Calculated properties

monoclinic Al4N3P (space group Cm); DFT (PBEsol); formation enthalpy: -1.01 eV per atom
rhombohedral SrNiPdSi (space group R3m); WC; formation enthalpy: -0.61 eV per atom